Computed values

Compound	Symmetry	System	Theory	Average outward displacement of the defect's nearest neighbors [Å]	Displacement d_max of the most displaced host atom [Å]
ZnS	I-4m2, tetragonal	neutral V_{S} center, 32-atom supercell at -1.2% (001) epitaxial strain	GGA-PBE	-0.308	0.309
CrO3	Ama2, orthorhombic	neutral V_{O} center (site 3 of 3), cell size N_atoms = 32	r2SCAN+rVV10	-0.483	1.911
K6Si2O7	P21/c, monoclinic	neutral V_{O} center (site 2 of 4), cell size N_atoms = 30	r²SCAN	-0.107	0.127
Mg4SiGe	R-3m, rhombohedral	neutral Ge_{Mg} center (next to 3 Ge and 1 Si), +1.6% biaxial strain in the (0001) plane (cubic {111}), 24-atom supercell	GGA-PBE	0.005	0.038
Mg4SSe2Te	Cm, monoclinic	neutral S_{Te} center, cell size N_atoms = 32	r²SCAN	-0.255	0.270
RhTe2	Pa-3	neutral Rh-on-Te antisite, 24-atom cell	r²SCAN	-0.067	0.350
Mg2GaAl3O8	Cm, monoclinic	neutral V_{O} center (site 1 of 8), cell size N_atoms = 28	GGA-PBEsol	-0.009	0.187
SiGe	Imm2	neutral Ge vacancy, under -1.2% of biaxial strain in the (110) plane, 32-atom cell	GGA-PBE	-0.285	0.309
La2SbBi	R-3m, rhombohedral	neutral Bi_{Sb} center, cell size N_atoms = 28	GGA-PBEsol	0.030	0.031
In4Se3S	P3m1, trigonal	neutral V_{S} center, cell size N_atoms = 32	PBE+D3(BJ)	-0.250	0.250
RbMnSb	P4/nmm, tetragonal	neutral V_{Sb} center, (001) biaxial strain ε = -1.5% (indexed on the ordered crystal's axes), 24 atoms per cell	GGA-PBEsol	-0.249	0.314
ZrVSi	P4/nmm, tetragonal	neutral v_{V} center, cell size N_atoms = 24	GGA-PBE	-0.018	0.032